First-principles data

When the reaction GaCH3(g) → GaCH3* (adsorption of a growth species) on clean GaAs(001)-c(4×4)α (1.28 nm² cell) is calculated with rev-vdW-DF2//r²SCAN+rVV10 (remark: not checked against measurements; a bond of the slab itself opens), the energy change on adsorption ΔE is -2.00 eV.

When Cl adsorbed on Al/Rh-terminated RhAl(110) (Cl at 1.3 at./nm², strongest binding site) is calculated with rev-vdW-DF2 (remark: this method missed its lab check on pure metals), the adsorption energy (Cl taken from gaseous HCl minus ½ H2, negative if exothermic) is -1.22 eV.

When the reaction GaCH3(g) → GaCH3* (adsorption of a growth species) on AlN(11-20) (clean surface) (simulation box cross-sectional area: 1.07 nm2) is calculated with rev-vdW-DF2//r²SCAN+rVV10 (remark: not checked against measurements), the adsorption energy (negative if bound) is -2.24 eV.

When AlMe2Cl adsorbed on a free monolayer of WSe2 (undissociated, 0.66 molecules/nm²) is calculated with ωB97M-V//r²SCAN+rVV10 (remark: not checked against measurements), the adsorption energy with respect to 1/2 (AlMe2Cl)2(g) is 0.04 eV.

We ran rev-vdW-DF2//r²SCAN+rVV10 on α-cristobalite SiO2(101) with 4.9 NH2 per nm² and adsorbed AlCl3 (undissociated, 0.61 molecules/nm²) (remark: not checked against measurements; the surface is metastable, as it has a lower form) and found that its adsorption energy relative to ½ Al2Cl6 is -1.52 eV.

When atomic Cl on the stepped Mo(321) surface (Cl at 1.8 at./nm², strongest binding site) is calculated with r²SCAN+rVV10 on rescaled rev-vdW-DF2 geometries (remark: the same calculation in rev-vdW-DF2 missed its lab check on pure metals), the adsorption energy (Cl taken from gaseous HCl minus ½ H2, negative if exothermic) is -2.58 eV.

When the reaction AlCH3(g) → AlCH3* (adsorption of a growth species) on clean GaN(10-10) (1.32 nm² cell) is calculated with rev-vdW-DF2//r²SCAN+rVV10 (remark: not checked against measurements), the energy change on adsorption ΔE is -3.06 eV.

We ran HSE06-D3(BJ) on r²SCAN+rVV10 geometries on one N2 molecule on free-standing monolayer 1H-MoS2 with one Mo vacancy (remark: r2SCAN+rVV10 missed its lab check on the few such cases measured) and found that its E_ads (physisorption, negative = bound) is -0.142 eV.

We ran RPBE-D3//r²SCAN+rVV10 on the AlCl3/monoclinic ZrO2(-111) adsorption system, bare surface (undissociated, 0.75 molecules/nm²) (remark: not checked against measurements; at best metastable, as a reacted form is lower in r2SCAN+rVV10) and found that its adsorption energy relative to ½ Al2Cl6 is -2.31 eV.

When one Xe atom on free-standing monolayer h-BN with a triangular nine-atom hole (six B and three N) whose 9 rim atoms each carry one H is calculated with rev-vdW-DF2 on r²SCAN+rVV10 geometries (remark: r2SCAN+rVV10 missed its lab check on the few such cases measured), the E_ads (physisorption, negative = bound) is -0.189 eV.

When AlMe2Cl adsorbed on 4H-SiC(0001), with one OH on each top Si atom (coverage 1.02 per nm², intact) is calculated with HSE06-D3//r²SCAN+rVV10 (remark: not checked against measurements; an idealized termination), the adsorption energy with respect to 1/2 (AlMe2Cl)2(g) is -0.35 eV.

We ran HSE06-D3(BJ) on r²SCAN+rVV10 geometries on one Ar atom on free-standing monolayer 1H-MoS2 with two neighbouring S vacancies in the upper face (remark: r2SCAN+rVV10 missed its lab check on the few such cases measured) and found that its adsorption energy (in its physisorption well on the upper side, negative if bound) is -0.180 eV.

When an individual Ne atom on a defect-free, free-standing trigonal prismatic (1H) WS2 monolayer is calculated with HSE06-D3(BJ) on r²SCAN+rVV10 geometries (remark: r2SCAN+rVV10 missed its lab check on the few such cases measured), the E_ads (physisorption, negative = bound) is -0.038 eV and the adsorption energy in the well inside the pore (vs. free gas, negative if bound) is 9.33 eV.

When adsorbed AlCl3 on a fluorinated monoclinic HfO2 (-111) surface carrying 18.3 F atoms per nm² (undissociated, 0.76 molecules/nm²) is calculated with RPBE-D3//r²SCAN+rVV10 (remark: not checked against measurements; the surface is metastable, as it has a lower form; a bond of the surface opens), the adsorption energy relative to ½ Al2Cl6 is -0.65 eV.

We ran RPBE on rescaled rev-vdW-DF2 geometries on C adsorbed on Co/Si-terminated CoSi(100) (C at 1.3 at./nm², strongest binding site) (remark: the same calculation in rev-vdW-DF2 missed its lab check on pure metals; the clean slab may be magnetic) and found that its Ead for CH4(g) → C(ad) + 2 H2(g) (Ead < 0 exothermic) is 3.01 eV.

When AlMe3 adsorbed on amorphous Al2O3 with 7.2 F per nm² (undissociated, 0.90 molecules/nm²) is calculated with r²SCAN+rVV10 (remark: not checked against measurements; partly dissociated, with a bond stretched by over 18%; one small patch, and a learned potential made the glass; the surface is metastable, as it has a lower form; at best metastable, as a reacted form is lower in r2SCAN+rVV10; a bond of the surface opens), the ΔE_ads relative to ½ Al2(CH3)6(g) is -0.91 eV.

When BH3 adsorbed on bare TiN(100) (coverage 0.86 per nm², intact) is calculated with vdW-DF2 (remark: the same calculation in r2SCAN+rVV10 missed its lab check), the adsorption energy relative to ½ B2H6 is -1.04 eV.

We ran r²SCAN+rVV10 on AlMe3 adsorbed on fluorinated rutile TiO2(110), with 5.2 terminal F and 5.2 bridging F per nm² (undissociated, 0.87 molecules/nm²) (remark: not checked against measurements; the gap nearly closes, so it's sensitive to the cell and method; depends on the slab's thickness; the surface is metastable, as it has a lower form; at best metastable, as a reacted form is lower in r2SCAN+rVV10) and found that its ΔE_ads relative to ½ Al2(CH3)6(g) is 0.16 eV.

We ran rev-vdW-DF2 on r²SCAN+rVV10 geometries on one Ne atom on free-standing monolayer h-BN with a four-atom hole (one N and its three neighbours) whose 6 rim atoms each carry one H (remark: r2SCAN+rVV10 missed its lab check on the few such cases measured) and found that its E_ads (physisorption, negative = bound) is -0.040 eV.

When AlCl3 on bare Ge(111)-(2×2) featuring adatoms and rest atoms (undissociated, 0.60 molecules/nm²) is calculated with rev-vdW-DF2//r²SCAN+rVV10 (remark: the same calculation in r2SCAN+rVV10 missed its lab check), the adsorption energy relative to ½ Al2Cl6 is -0.81 eV.

When atomic Si on the stepped Ir(211) surface (Si at 1.4 at./nm², strongest binding site) is calculated with rev-vdW-DF2 (remark: this method missed its lab check on pure metals), the adsorption energy (Si taken from solid Si, negative if exothermic) is -2.23 eV.

When AlCl3 on free-standing graphene (undissociated, 0.77 molecules/nm²) is calculated with RPBE-D3//r²SCAN+rVV10 (remark: not checked against measurements), the adsorption energy relative to ½ Al2Cl6 is 0.09 eV.

When AlMe3 adsorbed on hydroxylated rutile SnO2(110), with 4.7 terminal OH and 4.7 bridging OH per nm² (undissociated, 0.78 molecules/nm²) is calculated with rev-vdW-DF2//r²SCAN+rVV10 (remark: not checked against measurements; depends on the slab's thickness; at best metastable, as a reacted form is lower in r2SCAN+rVV10), the ΔE_ads relative to ½ Al2(CH3)6(g) is -0.61 eV.

We ran rev-vdW-DF2 on r²SCAN+rVV10 geometries on a single NO molecule on suspended single-layer h-BN containing a one-ring, six-atom vacancy with 6 singly H-terminated edge atoms (remark: r2SCAN+rVV10 missed its lab check on the few such cases measured; the molecule can also react with the sheet) and found that its E_ads (physisorption, negative = bound) is -0.128 eV.